First-principles data

AuPS4 (space group P-1, triclinic), (1-23) slab / r²SCAN+rVV10 / surface energy: 0.13 J/m²